First-principles data

We ran LDA on LiO8 in C2/m and found that its volume is 9.2 Å^3/atom.
When Hf4TaNbC6 in C2/m is calculated with PBEsol, the volume is 11.8 Å^3/atom.
We ran HSE06 on Y2SiS in R-3m and found that its volume is 23.3 Å^3/atom.
When CaNi2Ga in R-3m is calculated with PET-OMat-S (machine-learned potential), the volume is 18.0 Å^3/atom.
We ran r2SCAN on LiHg2TlSe2O2 in C2 and found that its volume is 20.8 Å^3/atom.
We ran WC on Y2AsN in P4/mmm (pressure: 5 GPa) and found that its volume is 18.5 Å^3/atom.
We ran rev-vdW-DF2 on 2H-WTe2 (-1% [0001] uniaxial strain) and found that its volume is 25.3 Å^3/atom.
We ran r2SCAN on Ba2MgSe2I2 in I4/mmm and found that its volume is 34.7 Å^3/atom.